r2SCAN+rVV10 and r2SCAN predicts that ordered Mg0.5Zn0.5Se (P3m1) has an effective LO phonon energy ħω_LO of 35 meV.
r2SCAN+rVV10 and r2SCAN predicts that ordered SiSe1.5S0.5 (Cm) has an effective LO phonon energy ħω_LO of 56 meV.